When a LaYRuPd(110) slab in F-43m (4.9 Å film) is calculated with r²SCAN+SOC, the surface energy is 0.9 J/m^2.
We ran AM05 on a Cd4ZnSe2Te3(11-20) slab in R3m (4.4 Å film) (remark: doubtful: it includes the strain energy of another functional's geometry) and found that its surface energy is 0.2 J/m^2.
When a La3Ni4Si2(110) slab in C2/m (14.9 Å film) is calculated with r2SCAN meta-GGA, the surface energy is 1.3 J/m^2.
When a Ti3V(010) slab in Cmcm (8.4 Å film) is calculated with PET-MAD-S 1.6 (machine-learned potential), the surface energy is 2.0 J/m^2.
When the (001) surface of Pd5Au2Zn2 in C2/m (11.3 Å film) is calculated with r²SCAN+SOC, the surface energy is 1.4 J/m^2.
We ran LDA (VWN) on a dimagnesium carbide(111) slab in Fm-3m (12.5 Å film) (remark: doubtful: it includes the strain energy of another functional's geometry) and found that its surface energy is 1.1 J/m^2.
We ran r²SCAN+SOC on a NaPdTl2F6(100) slab in I4/mmm (11.9 Å film) (remark: doubtful: it includes the strain energy of another functional's geometry) and found that its surface energy is 0.3 J/m^2.
When a Ta2W3Si10(001) slab in C2/m (10.2 Å film) is calculated with PET-OMat-S (machine-learned potential), the surface energy is 2.0 J/m^2.